* HfZrSe4 (R-3m), +0.5% biaxial strain in the (0001) plane: PBEsol Fermi-level density of states 0.312 states/eV per atom, E_strained − E_unstrained 0.726 meV/atom, mean biaxial stress (tension positive) 1.179 GPa
* beta-Ti: revTPSS Fermi-level density of states 2.064 states/eV per atom, avg. Fermi velocity vF 3.121 10⁵ m/s
* Ni6BSi2 (P-62m, hexagonal): PBEsol Fermi-level density of states 0.453 states/eV per atom
* Bi2GaIn (R3m, rhombohedral): LDA (VWN) Fermi-level density of states 0.123 states/eV per atom
* FeRuBi2O6 (R3, rhombohedral), +3% biaxial strain in the (0001) plane: PBEsol Fermi-level density of states 0.564 states/eV per atom, highest spin moment of any atom 3.617 Bohr magnetons, E_strained − E_unstrained 16.38 meV/atom, mean biaxial stress (tension positive) 7.497 GPa
* Ga2STe2 (R3m, rhombohedral): LDA Fermi-level density of states 0.395 states/eV per atom
* TiAuCs2F6 (Fm-3m, cubic), at 3 GPa: WC Fermi-level density of states 0.575 states/eV per atom
* SnWS2Se2 (P3m1): LDA Fermi-level density of states 0.256 states/eV per atom
* HfSeTe (P3m1, trigonal), at 2 GPa: LDA Fermi-level density of states 0.287 states/eV per atom, avg. Fermi velocity vF 4.398 10⁵ m/s
* VWS4 (Cmmm, orthorhombic): LDA Fermi-level density of states 0.907 states/eV per atom, highest spin moment of any atom 0.000 Bohr magnetons
* LuZrPtAu3 (Cm), at 16 GPa: revPBE Fermi-level density of states 0.339 states/eV per atom
* RhAl (P-6m2): PBEsol Fermi-level density of states 0.715 states/eV per atom, avg. Fermi velocity vF 5.042 10⁵ m/s
* Au5Ba (P6/mmm, hexagonal): PBEsol Fermi-level density of states 0.498 states/eV per atom
* Al2Ga3Mn5 (C2/m, monoclinic): PBEsol Fermi-level density of states 0.504 states/eV per atom, spin polarization near EF -34.15 %, highest spin moment of any atom 2.498 Bohr magnetons
* NbGe2 (I4/mmm, tetragonal), started as Immm: PBEsol Fermi-level density of states 0.311 states/eV per atom, avg. Fermi velocity vF 7.115 10⁵ m/s
* Hg2TeS (R-3m, rhombohedral), on the lattice of Pb2TeS: LAK Fermi-level density of states 0.642 states/eV per atom
* TiTa (Cmmm): r²SCAN Fermi-level density of states 1.701 states/eV per atom, avg. Fermi velocity vF 3.603 10⁵ m/s
* WTeO6, freestanding sheet: PBEsol Fermi-level density of states 0.165 states/eV per atom
* VLu (R-3m, rhombohedral), on the lattice of ScV: LDA (remark: doubtful) Fermi-level density of states 1.361 states/eV per atom, avg. Fermi velocity vF 3.796 10⁵ m/s
* BiMg2SbN4 (I-4m2, tetragonal): PBEsol Fermi-level density of states 0.180 states/eV per atom
* Co (Fm-3m), no spin: PBEsol Fermi-level density of states 2.202 states/eV per atom, avg. Fermi velocity vF 3.164 10⁵ m/s
* SnAuLu (P63mc, hexagonal): PBE Fermi-level density of states 0.146 states/eV per atom
* Ga3Cd5 (C2/m, monoclinic), on the lattice of Tl5Ga3: PBEsol (remark: doubtful) Fermi-level density of states 0.420 states/eV per atom
* SiTe2 (P-3m1): LDA Fermi-level density of states 0.501 states/eV per atom, avg. Fermi velocity vF 5.640 10⁵ m/s
* Sn2ZnCuO6 (R3, rhombohedral), at 4 GPa: PBE Fermi-level density of states 0.476 states/eV per atom, spin polarization near EF -100 %, highest spin moment of any atom 0.633 Bohr magnetons
* NbSiC2 (P63mc, hexagonal): PBE Fermi-level density of states 0.414 states/eV per atom
* gamma′-Ni4N: PBEsol Fermi-level density of states 1.512 states/eV per atom, spin polarization near EF -43.42 %, polycrystalline shear modulus in the Voigt-Reuss-Hill approximation 72.16 GPa, VRH-averaged elastic modulus E 196.4 GPa, single-crystal elastic constant C11 412.8 GPa, single-crystal elastic constant C12 147.4 GPa
* Pb2TiRuO6 (Fm-3m), on the lattice of Ba2TiRuO6: r²SCAN Fermi-level density of states 0.251 states/eV per atom, spin polarization near EF -100 %, highest spin moment of any atom 1.149 Bohr magnetons
* ScZr3 (Pm-3m, cubic), +2.25% shear strain between [110] and [001]: vdW-DF-cx Fermi-level density of states 1.610 states/eV per atom
* CuPt-ordered Ga2AsSb (R3m): PBE Fermi-level density of states 0.015 states/eV per atom
* PtMn3 (P63/mmc, hexagonal): PBE Fermi-level density of states 0.481 states/eV per atom
* HgMg3 (P63/mmc, hexagonal): PBE (remark: doubtful: the k-mesh, or the interpolation on it, may be too coarse) Fermi-level density of states 0.369 states/eV per atom